Computed values

Q: What does PBE+D3(BJ) give for tiemannite (mercury selenide)?
A: The calculated E_LUMO − E_HOMO is 0.000 eV.

Task: estimate the PBE+D3(BJ) result for Fe substituting for Ga (site 1 of 4) in delta-GaSe (P63mc) (4.17% Fe) (remark: doubtful: the moment doesn't fit the electron count, so bands are partly filled on this k-mesh).
Answer: calculated E_LUMO − E_HOMO 0.000 eV

Q: What does LDA+U give for Pb substituting for Na in P2-NaCoO2 (P63/mmc) (25% Pb)?
A: The calculated E_LUMO − E_HOMO is 0.000 eV.

Q: What does rev-vdW-DF2 give for an As atom occupying a S lattice site (AsS) in trigonal PtSSe5Sn2 (P3m1, trigonal) (1-in-4 replacement)?
A: The calculated E_LUMO − E_HOMO is 0.000 eV.